indium nitride (space group No. 186), Te replacing N at the I1 fault, (0001) plane,, charge +1 | r2SCAN | net atomic charge of Te from Bader analysis, site nearest the fault plane -0.73 e | nearest-neighbour distance of Te at the site closest to the fault plane 2.686 angstrom | Q_Bader(Te), far from the fault -0.74 e | distance between Te and its closest neighboring atom, far from the fault 2.685 angstrom
gaseous RhCp(CO), name: carbonyl(cyclopentadienyl)rhodium | r2SCAN-D4//ωB97X-D3(BJ) (remark: not checked against measurements; a ground state's spin is unsure) | vertical IP 6.89 eV | adiabatic IE 6.81 eV | vertical electron affinity 1.28 eV | adiabatic electron affinity (AEA) 1.65 eV
ZrTi2Ga4 (space group No. 139), r2SCAN structure | r2SCAN+SOC + Boltzmann transport with a constant mean free path (remark: the same calculation in r2SCAN missed its lab check; so anisotropic that a polycrystal's value can lie far from the mean) | apparent carrier concentration from the magnitude of the mean Hall coefficient at 295 K 2.48 ×10²² cm⁻³ | Hall mobility at 295 K normalized to a 1 nm mean free path 1.87 cm² V⁻¹ s⁻¹
gaseous WH2Cl⁺, triplet, cation of: chlorodihydridotungsten | PBE0-D3(BJ)//ωB97X-D3(BJ) (remark: the singlet is spin-contaminated, so the true gap is probably about twice this) | triplet-to-singlet electronic energy change 0.34 eV